First-principles data

[HSE06 ΔSCF on r2SCAN+rVV10 geometries] clean α-Al2O3(0001) slab, C atom (bonded to 3 H and Si; one of 3 alike) of intact adsorbed SiMe3(NMe2), at a coverage of 0.73/nm² (remark: its lab check passed, but had no case like this): core-level C 1s binding energy (from the vacuum level of the adsorbate-free surface, calibrated to one measured line) = 289.45 eV